Computed values

Si dangling bond (backed by two O and one Ge) near the interface of SiO2 on Ge(001), 1.1 Å into the amorphous SiO2 from interface 2, total charge 0, reaction: Si-H → bare Si + H in a nearby bond
functional: HSE06 + transition-state theory with a kT/h prefactor
remark: one path at one site in one model; a route with other bond changes is lower; this method missed its lab check
log10 of the ZPE-corrected forward rate constant in s⁻¹ at 125 °C: -29.7
log10 of the ZPE-corrected forward rate constant in s⁻¹ at 400 °C: -12.1
common logarithm of the zero-point-corrected back-reaction rate in s⁻¹ at 125 °C: 1.3
common logarithm of the zero-point-corrected back-reaction rate in s⁻¹ at 400 °C: 6.3